First-principles data

At the GGA-PBEsol level, a two-dimensional crystal of NiO shows a wavenumber of the lowest-lying optical phonon at the Brillouin zone centre (negative if imaginary) of 49.97 cm^-1. According to PET-MAD-S 1.6 (machine-learned potential), orthorhombic ordered InP0.4Sb0.6 (space group Imm2, No. 44) (ε_[010] = +2%, uniaxial) has an atomic volume of 31.2 Å3/atom. At the DFT-LDA level, Si5C3Ge2 (space group Imm2) shows a distance from carbon to the furthest atom in its first coordination sphere of 1.991 angstrom. At the r²SCAN level, orthorhombic Co2Ni3Si10 (space group Immm, No. 71) (ε_[100] = +1.5%, uniaxial) shows a calculated band gap of 0.00 eV.